Simulation summary

When HgZnRh4Nb2 in Cmmm is calculated with DFT-r2SCAN, the mean Hg–neighbor distance (12 nearest neighbors) is 2.815 Å.
When Hg2ZnAu6Pt3 in Cmm2 is calculated with DFT-r2SCAN, the mean Hg–neighbor distance (12 nearest neighbors) is 2.914 Å.